Computed values

- Al2PBi (I-42d), -3% uniaxial strain along [001]: PET-OMat-S (machine-learned potential) energy relative to the unstrained cell 3.993 meV/atom, uniaxial stress, positive in tension -1.646 GPa
- zinc chromium fluoride (ZnCrF₆) (R3̄), [0001] axis strained uniaxially by +2.4%: MACE-MPA-0 (machine-learned potential) lowest optical phonon at the zone centre (negative if imaginary) 99.18 cm⁻¹
- ZrS₂Br₂ (C2/m), under biaxial strain of +2% in the (001) plane: PBE0-1/3 calculated band gap 3.67 eV
- Sc-Pt-Ag compound Sc₂PtAg (P4/mmm): TM volume 18.5 Å³ per atom
- In₃Ga₃SSe₅ (Cm): rVV10 (remark: without LO-TO splitting) top optical phonon 290 cm⁻¹
- V (vanadium) (Im3̄m), initial structure: R3̄m: N12-SX density of states within about 0.2 eV of the Fermi level 1.184 states/eV per atom, mean Fermi velocity 6.092 10⁵ m/s, energy relative to the bcc structure 0.00 meV/atom
- L12 trinickel silicide, [110] axis strained uniaxially by +2%: HSE03 volume 10.5 Å³ per atom
- lutetium cobalt hydride (LuCoH₆) (R3̄m): BLYP volume 7.4 Å³ per atom